[r²SCAN] low-density amorphous structure of InGaZnO4 at 5.24 grams per cubic centimetre, O atom (bonded to 1 In, 1 Ga and 1 Zn; 3.37 Å from the defect) at an O vacancy (charge +2; the missing O was bonded to 2 Ga and 1 Zn; nearest metals Zn at 1.7 Å, Ga at 2.6 Å, Ga at 2.8 Å, Ga at 3.6 Å and Ga at 3.7 Å) (remark: not checked against measurements; a learned potential made the glass; includes a lasting rearrangement of the glass; without the cell's charged background, about 0.2 eV higher per unit of positive charge; with the core hole its sign may differ): O 1s binding energy shift in the initial-state approximation, relative to the O mean in the pristine film = 0.28 eV, initial-state O 1s core-level binding energy shift relative to the same atom in the defect-free structure = 0.29 eV
[HSE06-D3(BJ)//r²SCAN+rVV10 with a ωB97M-V cluster correction] OH-terminated SiO2(101) (α-cristobalite, single silanols, 4.9 OH nm⁻²), etch step (*O)3Si(SH) + HF(g) + H2O(g) → (*O)2SiF(SH) + *OH + H2O(g) (HF breaking the Si-O back bond, with H2O as the proton's relay), computational cell spanning 1.63 nm² in the surface plane (remark: not checked against measurements; a better way to the gas may need less): energy required to desorb the volatile reaction product = 0.52 eV